Calculated properties

Task: estimate the PET-OMAD-S (machine-learned potential) result for SrZnSi3 (space group I4mm).
Answer: lowest optical phonon at the zone centre (negative if imaginary) 108.3 cm⁻¹

Q: What does HSE06 give for Li2CaMgBr6 (space group R3)?
A: The calculated band gap is 5.63 eV.